DFT results

ScIrH6 (space group R-3m, rhombohedral) was studied in r2SCAN meta-GGA, where its mass that the first step gives off as H2 equals 1.24 %.

α-lithium aluminum hydride was studied in r2SCAN meta-GGA, where its mass that the first step gives off as H2 equals 5.31 %.